Relaxed structures from a DFT study of Tc on Ge's site in Ge (Fd-3m)

They can include metastable forms and reference structures, such as a clean host or a free molecule. Learned potentials proposed many of the starting structures, and made any amorphous part.

A periodic cell (Ge255Tc, charge -1), relaxed in r2SCAN:
256
Lattice="-11.3521 11.3521 11.3521 11.3521 -11.3521 11.3521 11.3521 11.3521 -11.3521" pbc="T T T"
Ge 8.513 8.517 -8.514
Ge 11.341 11.359 -8.521
Ge 8.521 14.179 -8.521
Ge 7.095 7.096 -7.096
Ge 12.772 7.096 -7.095
Ge 9.937 9.933 -7.094
Ge 7.094 12.775 -7.094
Ge 8.513 5.676 -5.676
Ge 14.189 5.676 -5.676
Ge 5.674 8.513 -5.675
Ge 11.351 8.512 -5.674
Ge 8.513 11.352 -5.679
Ge 5.674 14.19 -5.674
Ge 7.093 4.258 -4.257
Ge 12.772 4.256 -4.256
Ge 4.256 7.094 -4.256
Ge 9.933 7.093 -4.255
Ge 7.095 9.934 -4.258
Ge 4.255 12.771 -4.255
Ge 8.51 2.837 -2.837
Ge 14.193 2.839 -2.837
Ge 5.672 5.673 -2.835
Ge 11.352 5.675 -2.836
Ge 2.835 8.511 -2.835
Ge 8.513 8.514 -2.838
Ge 5.676 11.352 -2.838
Ge 2.836 14.19 -2.836
Ge 7.089 1.421 -1.417
Ge 12.773 1.42 -1.418
Ge 1.376 1.462 -1.376
Ge 4.248 4.259 -1.421
Ge 9.93 4.256 -1.418
Ge 15.615 4.255 -1.417
Ge 1.421 7.086 -1.421
Ge 7.093 7.095 -1.42
Ge 12.772 7.094 -1.418
Ge 4.257 9.932 -1.42
Ge 9.933 9.934 -1.42
Ge 1.418 12.769 -1.418
Ge 7.095 12.772 -1.42
Ge 4.256 15.61 -1.418
Ge 1.416 18.453 -1.417
Ge 8.51 0.001 -0.001
Ge 14.193 0.001 0.001
Ge 19.873 0.007 0.011
Tc -0.001 2.838 0
Ge 5.664 2.838 0
Ge 11.352 2.838 0
Ge 17.039 2.838 0
Ge 2.83 5.669 0.011
Ge 8.51 5.675 0.001
Ge 14.193 5.675 -0.001
Ge -0.001 8.503 0
Ge 5.677 8.516 0.001
Ge 11.352 8.514 0
Ge 2.837 11.349 0.001
Ge 8.515 11.354 0
Ge -0.001 14.19 0
Ge 5.676 14.19 0
Ge 2.837 17.031 -0.001
Ge 0 19.877 0
Ge 1.421 -1.41 1.422
Ge 7.093 -1.419 1.42
Ge 12.772 -1.418 1.418
Ge 4.248 1.417 1.422
Ge 9.93 1.42 1.419
Ge 15.615 1.421 1.417
Ge -1.377 1.462 1.377
Ge 1.376 4.214 1.377
Ge 7.089 4.255 1.417
Ge 12.773 4.256 1.419
Ge -1.422 7.086 1.422
Ge 4.257 7.096 1.415
Ge 9.932 7.094 1.418
Ge 1.416 9.927 1.417
Ge 7.096 9.935 1.419
Ge -1.419 12.769 1.419
Ge 4.256 12.77 1.418
Ge 1.418 15.611 1.419
Ge -1.417 18.453 1.417
Ge 2.835 -2.835 2.836
Ge 8.513 -2.838 2.838
Ge 14.189 -2.838 2.839
Ge 5.672 0.002 2.836
Ge 11.352 0.001 2.837
Ge 17.031 0 2.838
Ge 2.831 2.849 2.831
Ge 8.51 2.839 2.837
Ge 14.193 2.837 2.837
Ge 0.01 5.669 2.831
Ge 5.672 5.676 2.838
Ge 11.351 5.674 2.837
Ge -2.836 8.511 2.836
Ge 2.838 8.511 2.838
Ge 8.514 8.514 2.839
Ge 0 11.349 2.837
Ge 5.675 11.352 2.839
Ge -2.837 14.19 2.837
Ge 2.836 14.19 2.837
Ge -0.001 17.031 2.837
Ge 1.421 1.417 4.248
Ge -1.422 4.259 4.248
Ge 7.095 -4.258 4.258
Ge 12.772 -4.257 4.259
Ge 4.256 -1.418 4.256
Ge 9.933 -1.418 4.256
Ge 15.61 -1.418 4.256
Ge 7.093 1.418 4.257
Ge 12.772 1.42 4.256
Ge 4.257 4.253 4.258
Ge 9.931 4.256 4.256
Ge 15.61 4.258 4.257
Ge -4.257 7.094 4.256
Ge 1.414 7.096 4.258
Ge 7.093 7.094 4.256
Ge 12.77 7.093 4.256
Ge -1.421 9.932 4.257
Ge 4.256 9.932 4.256
Ge 9.931 9.933 4.259
Ge -4.256 12.771 4.256
Ge 1.417 12.77 4.256
Ge 7.094 12.77 4.259
Ge -1.419 15.61 4.256
Ge 4.255 15.609 4.256
Ge 8.513 -5.676 5.679
Ge 14.187 -5.679 5.68
Ge 5.674 -2.837 5.675
Ge 11.351 -2.836 5.675
Ge 2.835 0.002 5.673
Ge 8.513 0 5.676
Ge 14.189 0 5.676
Ge 0 2.838 5.665
Ge 5.677 2.838 5.678
Ge 11.352 2.838 5.676
Ge -2.836 5.673 5.673
Ge 2.838 5.676 5.673
Ge 8.514 5.676 5.676
Ge 14.19 5.676 5.676
Ge -5.676 8.513 5.675
Ge 0 8.516 5.678
Ge 5.677 8.515 5.677
Ge 11.352 8.512 5.675
Ge -2.838 11.352 5.676
Ge 2.838 11.352 5.676
Ge 8.516 11.355 5.68
Ge -5.675 14.19 5.675
Ge -0.001 14.19 5.676
Ge 5.674 14.191 5.675
Ge 12.773 -7.093 7.104
Ge 4.258 -4.258 7.096
Ge 9.937 -4.257 7.095
Ge 1.42 -1.419 7.094
Ge 7.095 -1.42 7.096
Ge 12.772 -1.42 7.095
Ge -1.417 1.421 7.089
Ge 4.257 1.418 7.094
Ge 9.934 1.418 7.096
Ge -4.258 4.258 7.094
Ge 1.416 4.255 7.089
Ge 7.096 4.257 7.097
Ge 12.77 4.258 7.096
Ge -7.096 7.096 7.096
Ge -1.421 7.095 7.094
Ge 4.256 7.094 7.094
Ge 9.931 7.096 7.095
Ge -4.259 9.934 7.096
Ge 1.418 9.935 7.097
Ge 7.095 9.934 7.096
Ge 12.766 9.932 7.095
Ge -7.095 12.775 7.095
Ge -1.421 12.772 7.096
Ge 4.258 12.77 7.095
Ge 9.93 12.769 7.104
Ge 7.094 15.605 7.095
Ge 8.521 -8.503 8.521
Ge 5.679 -5.676 8.514
Ge 11.341 -5.683 8.521
Ge 2.837 -2.838 8.514
Ge 8.513 -2.841 8.514
Ge -0.001 0.001 8.511
Ge 5.676 0 8.514
Ge 11.351 -0.003 8.515
Ge -2.838 2.837 8.511
Ge 2.837 2.839 8.511
Ge 8.515 2.838 8.516
Ge -5.677 5.676 8.514
Ge 0 5.675 8.511
Ge 5.675 5.676 8.515
Ge 11.352 5.679 8.515
Ge -8.514 8.517 8.514
Ge -2.838 8.514 8.514
Ge 2.838 8.514 8.515
Ge 8.516 8.517 8.517
Ge -5.68 11.352 8.514
Ge -0.001 11.354 8.516
Ge 5.679 11.355 8.517
Ge -8.522 14.179 8.521
Ge 7.094 -4.256 9.938
Ge 4.255 -1.417 9.934
Ge 9.935 -1.425 9.935
Ge 1.418 1.42 9.931
Ge 7.095 1.418 9.934
Ge -1.419 4.256 9.931
Ge 4.256 4.256 9.932
Ge 9.933 4.259 9.934
Ge -4.256 7.093 9.933
Ge 1.418 7.094 9.932
Ge 7.094 7.096 9.932
Ge -7.095 9.932 9.938
Ge -1.421 9.934 9.934
Ge 4.258 9.933 9.932
Ge 9.93 9.942 9.931
Ge 7.103 12.769 9.931
Ge 9.975 -7.138 9.976
Ge 8.52 -5.683 11.342
Ge -8.522 11.359 11.342
Ge 5.674 -2.836 11.352
Ge 2.836 0.002 11.353
Ge 8.514 -0.003 11.352
Ge -0.001 2.838 11.352
Ge 5.676 2.838 11.352
Ge -2.837 5.674 11.353
Ge 2.836 5.674 11.352
Ge 8.514 5.679 11.353
Ge -5.675 8.512 11.352
Ge -0.001 8.514 11.352
Ge 5.674 8.512 11.353
Ge 7.103 -7.093 12.774
Ge 4.258 -4.257 12.773
Ge 1.417 -1.418 12.772
Ge 7.094 -1.42 12.773
Ge -1.419 1.42 12.773
Ge 4.256 1.42 12.772
Ge -4.257 4.256 12.772
Ge 1.418 4.256 12.773
Ge 7.095 4.258 12.77
Ge -7.095 7.096 12.772
Ge -1.419 7.094 12.772
Ge 4.255 7.093 12.771
Ge 7.094 9.932 12.767
Ge 5.679 -5.679 14.188
Ge 2.838 -2.838 14.19
Ge 0 0.001 14.193
Ge 5.675 0 14.19
Ge -2.838 2.839 14.193
Ge 2.837 2.837 14.193
Ge -5.677 5.676 14.19
Ge -0.001 5.675 14.193
Ge 5.676 5.676 14.191
Ge 4.256 -1.418 15.611
Ge 1.416 1.421 15.615
Ge -1.417 4.255 15.615
Ge 4.257 4.258 15.611
Ge 2.838 0 17.032
Ge -0.001 2.838 17.04
Ge 0.01 0.007 19.873
